When ZrCrMn [Imma] is calculated with r²SCAN, the bulk modulus B is 85 GPa.
When Li₂Hf(OH)₆ [R-3] is calculated with r2SCAN+rVV10, the energy separation between the two highest valence bands is 0.00 eV.
We ran r²SCAN on RhCuZnGa [Pmmm] and found that its avg. Bader vol. (Rh) is 16.7 Å3, its avg. Bader vol. (Cu) is 12.2 Å3, its avg. Bader vol. (Zn) is 11.3 Å3 and its avg. Bader vol. (Ga) is 12.3 Å3.
We ran r2SCAN+rVV10 on CuSe₂Br₆ [P-1] and found that its net spin moment is 0.00 Bohr magnetons per atom.
When Hf4Zn2CN [P-3m1] is calculated with r²SCAN, the ΔHf is -0.82 eV/atom.
We ran r2SCAN+U on CrHfF₆ [I4/mmm] and found that its electric field gradient Vzz at Cr is -9.13 ×10²¹ V/m², its Cr quadrupolar asymmetry parameter ηQ is 0.00, its magnitude of the Cr quadrupole coupling constant is 33.1 MHz, its highest-frequency Cr NQR line is 16.6 MHz, its electric field gradient Vzz at Hf is -16.5 ×10²¹ V/m² and its Hf quadrupolar asymmetry parameter ηQ is 0.00.
When C15 PrPt₂ is calculated with r²SCAN, the orbital-resolved DOS at EF for Pr 5d (eV⁻¹ per Pr atom) is 0.28 and the orbital-resolved DOS at EF for Pt 5d (eV⁻¹ per Pt atom) is 0.15.
When Ag₂V₂O₇ [C2/m] is calculated with r²SCAN, the occupation n_4d per Ag atom is 9.3, the normalized first moment of the occupied Ag 4d projected density of states about the VBM is -2.86 eV, the occupation n_3d per V atom is 2.9, the normalized first moment of the occupied V 3d projected density of states about the VBM is -3.74 eV, the occupation n_2p per O atom is 4.8 and the normalized first moment of the occupied O 2p projected density of states about the VBM is -2.96 eV.
When KTl₂PaBr₈ [P2/m] is calculated with r2SCAN+rVV10 shifted to the HSE06 gap, the theoretical absorption onset relative to the band gap is 0.28 eV, the photon energy at which the direct absorption coefficient reaches 10 μm⁻¹ is 2.89 eV, the direct-transition absorption coefficient α(589 nm) is 0.020 per μm and the ideal solar cell efficiency for a 0.5 μm thick absorber with direct absorption only is 13.0 %.
When BaF [I-43m] is calculated with r²SCAN, the occupation n_5p per Ba atom is 6.0, the centre of gravity of the occupied Ba 5p states with respect to the Fermi energy is -14.88 eV, the occupation n_2p per F atom is 5.7 and the centre of gravity of the occupied F 2p states with respect to the Fermi energy is -7.32 eV.
We ran r²SCAN on Np(PO₄)F [P2₁/c] and found that its valence-band hole effective mass at an angle of 2° to a is 21 m₀, its hole eff. mass (2° from ab-plane normal) is 27 m₀ and its mh* (∥ b) is 48 m₀.
When Cu₆Zn₆In [Immm] is calculated with r²SCAN, the electric field gradient Vzz at In is -1.68 ×10²¹ V/m², the In quadrupolar asymmetry parameter ηQ is 0.59, the magnitude of the In quadrupole coupling constant is 31.4 MHz and the highest-frequency In NQR line is 5.08 MHz.
When PdV₂O₆ [C2/m] is calculated with r²SCAN, the ΔE_hull is 47 meV/atom, the cohesive energy of the solid is 5.40 eV/atom and the density is 5.05 g/cm3.
When Sc5IrAu4 [P4/mmm] is calculated with r²SCAN, the CIELAB lightness L* is 66, the CIELAB red-green coordinate a* is 13, the color parameter b* is 12 and the colour coordinate C* (CIELAB) is 18.
We ran r2SCAN+U+rVV10 shifted to the HSE06 gap on C₁₄H₁₈N₂Ni₂O₁₄ [P-1] and found that its photon energy at which the direct absorption coefficient reaches 1 μm⁻¹ is 4.07 eV, its theoretical absorption onset relative to the band gap is 0.03 eV, its photon energy at which the direct absorption coefficient reaches 10 μm⁻¹ is 4.78 eV, its direct-transition absorption coefficient α(589 nm) is 0.00 per μm and its ideal solar cell efficiency for a 0.5 μm thick absorber with direct absorption only is 0.0 %.
We ran r²SCAN on Ti4CuSnC2 [P-6m2] and found that its N(EF) including spin-orbit coupling is 0.58 per eV per atom.
We ran r²SCAN on Sr₂Bi₂O₅ [P2₁/m] and found that its C44 is 23.5 GPa, its C55 is 22.8 GPa, its C66 is 31.5 GPa, its C15 is -1.2 GPa, its C25 is -2.2 GPa and its C35 is -7.9 GPa.
We ran r2SCAN shifted to the HSE06 gap on CeZrGe₂O₈ [I-4m2] and found that its long-wavelength refractive index is 2.01, its ε∞ is 4.04, its RI at 589 nm is 2.07, its static electronic birefringence is 0.033, its birefringence (λ = 589 nm) is 0.028 and its constringence is 21.
We ran r²SCAN on Sr₉Pb₃N₂ [P-3m1] and found that its occupation n_6s per Pb atom is 1.8, its centre of gravity of the occupied Pb 6s states with respect to the Fermi energy is -7.60 eV, its occupation n_6p per Pb atom is 4.3, its centre of gravity of the occupied Pb 6p states with respect to the Fermi energy is -0.70 eV, its occupation n_2p per N atom is 4.9 and its centre of gravity of the occupied N 2p states with respect to the Fermi energy is -1.61 eV.
We ran r²SCAN on BiCoSe₂ [R-3m] and found that its electric field gradient Vzz at Bi is 48.3 ×10²¹ V/m², its Bi quadrupolar asymmetry parameter ηQ is 0.00, its magnitude of the Bi quadrupole coupling constant is 493 MHz, its highest-frequency Bi NQR line is 82.2 MHz, its electric field gradient Vzz at Co is 3.64 ×10²¹ V/m² and its Co quadrupolar asymmetry parameter ηQ is 0.00.
We ran r²SCAN on Sr₂LaCu₃O₇ [Pmmm] and found that its occupation n_5d per La atom is 1.2, its centre of gravity of the occupied La 5d states with respect to the Fermi energy is -3.54 eV, its occupation n_4f per La atom is 0.3, its centre of gravity of the occupied La 4f states with respect to the Fermi energy is -2.26 eV, its occupation n_3d per Cu atom is 9.2 and its centre of gravity of the occupied Cu 3d states with respect to the Fermi energy is -2.87 eV.
We ran r²SCAN on RaSrHfZrO6 [P21/m] and found that its occupation n_5d per Hf atom is 1.8, its normalized first moment of the occupied Hf 5d projected density of states about the VBM is -2.72 eV, its occupation n_4d per Zr atom is 1.8, its normalized first moment of the occupied Zr 4d projected density of states about the VBM is -2.74 eV, its occupation n_2p per O atom is 5.1 and its normalized first moment of the occupied O 2p projected density of states about the VBM is -1.68 eV.
We ran r²SCAN on CaAu₈Ga₂ [C2/m] and found that its ΔHf is -0.26 eV/atom.
We ran r2SCAN+rVV10 on Rb7O2BrCl2 [Imm2] and found that its energy separation between the two highest valence bands is 0.01 eV.